When Hf4P3N2 in P6_3/mmc is calculated with r2SCAN meta-GGA, the bulk elastic modulus is 159 GPa.

We ran r2SCAN meta-GGA on Ti5Re3Ru in P3m1 and found that its bulk elastic modulus is 208 GPa.

We ran r2SCAN+rVV10 on Cs2Cu2TiGeO6 in P2_1/m and found that its bulk elastic modulus is 29 GPa.

When dilithium chromate in Fd-3m is calculated with r2SCAN meta-GGA, the bulk elastic modulus is 78 GPa.

We ran r2SCAN meta-GGA on W2Ru5BeB2 in P4/mbm and found that its bulk elastic modulus is 311 GPa.

When BaSc2Te4 in Cmcm is calculated with r2SCAN meta-GGA, the bulk elastic modulus is 45 GPa.

We ran r2SCAN+rVV10 on AgCuInGaS4 in I-4 and found that its bulk elastic modulus is 75 GPa.

We ran r2SCAN meta-GGA on GdGaAl22Ge6O48 in P1 and found that its bulk elastic modulus is 189 GPa.

We ran r2SCAN+rVV10 on sodium ozonide in Pcca and found that its bulk elastic modulus is 30 GPa.

We ran r2SCAN+U on NiTi11O24 in Pmma and found that its bulk elastic modulus is 232 GPa.

When Fe3Si in Pm-3m is calculated with r2SCAN meta-GGA, the bulk elastic modulus is 169 GPa.

We ran r2SCAN meta-GGA on AuAs2 in Pbcn and found that its bulk elastic modulus is 50 GPa.

When Ra2CeRuO6 in Fm-3m is calculated with r2SCAN meta-GGA, the bulk elastic modulus is 145 GPa.

We ran r2SCAN meta-GGA on Li2PdAu in Fm-3m and found that its bulk elastic modulus is 77 GPa.

When Hf4MoN5 in I4/m is calculated with r2SCAN meta-GGA, the bulk elastic modulus is 288 GPa.

We ran r2SCAN+rVV10 on Se2S7 in P3_121 and found that its bulk elastic modulus is 11 GPa.

We ran r2SCAN meta-GGA on BiMgSbO6 in P42nm and found that its bulk elastic modulus is 162 GPa.

When pyrostilpnite (silver orthothioantimonite) is calculated with r2SCAN meta-GGA, the bulk elastic modulus is 29 GPa.

We ran r2SCAN meta-GGA on Nd16C2O23 in P1 and found that its bulk elastic modulus is 126 GPa.

When Hf2TiC3 in P-3m1 is calculated with r2SCAN meta-GGA, the bulk elastic modulus is 247 GPa.

We ran r2SCAN meta-GGA on Mg13Cd4Al12 in I-43m and found that its bulk elastic modulus is 55 GPa.

When Tl3Ta3O10 in I4_1/amd is calculated with r2SCAN meta-GGA, the bulk elastic modulus is 157 GPa.

When Nb14BeAl6C7 in P6_3/m is calculated with r2SCAN meta-GGA, the bulk elastic modulus is 183 GPa.

We ran r2SCAN meta-GGA on CsRbHf4Zr4N10 in P-3m1 and found that its bulk elastic modulus is 50 GPa.

When γ-lithium metaborate is calculated with r2SCAN meta-GGA, the bulk elastic modulus is 174 GPa.

We ran r2SCAN+rVV10 on Al23O7 in P3m1 and found that its bulk elastic modulus is 118 GPa.

When In2Si2O7 in P21/c is calculated with r2SCAN meta-GGA, the bulk elastic modulus is 157 GPa.

When Cs2ScTiO3N in P2_1/m is calculated with r2SCAN+rVV10, the bulk elastic modulus is 57 GPa.

We ran r2SCAN meta-GGA on V19S36 in P1 and found that its bulk elastic modulus is 40 GPa.

When La4Ni3O12 in C2/m is calculated with r2SCAN meta-GGA, the bulk elastic modulus is 159 GPa.

When PbCu5Pt2O12 in Pn-3 is calculated with r2SCAN meta-GGA, the bulk elastic modulus is 199 GPa.

When MgCuGa2 in Pnma is calculated with r2SCAN meta-GGA, the bulk elastic modulus is 80 GPa.